We ran r2SCAN ΔSCF on r2SCAN+rVV10 geometries on a Ti atom (bonded to 4 Cl, and to O of the surface) of intact adsorbed TiCl4 on clean (-111) face of ZrO2 in the monoclinic phase (adsorption density 0.75 nm⁻²) (remark: its lab check passed, but had no case like this; its calibration, in a metal, may not carry over; less sure, as electrons probably drifted into a level that the hole pulls down; less sure for a transition metal in a compound) and found that its binding energy E_b of the titanium 2p3/2 level with respect to the vacuum level of the surface without adsorbates (calibrated to one measured line) is 463.20 eV.

When the etch step *AlF + *O + HF(g) + HF(g) → *AlF-F + *O-H + HF(g), where F is shared with Al (HF splitting its H-F bond over AlF and O, with a second HF as the proton's relay) on fluorinated alpha-phase Al2O3(1-102) carrying 8.2 on-top F and 8.2 bridging F per nm² (at a site with one Al that starts bonded to O at 1.83, O at 1.85, O at 1.88, O at 1.94, O at 2.00 and F at 1.93 Å, 1.22 nm² cell) is calculated with HSE06-D3(BJ)//r2SCAN+rVV10 (remark: not checked against measurements; the surface is metastable, as it has a lower form), the ΔE_ads of the co-adsorbed reactant pair (negative if favorable) is -2.04 eV.